DFT results

As2 Hg1 Sn1 (space group R-3m) by the relaxation of a second structure type (r²SCAN+rVV10) → ΔEg (DFT) on going to the chalcopyrite phase 0.00 eV, volume change on transformation to the chalcopyrite structure 24.2 %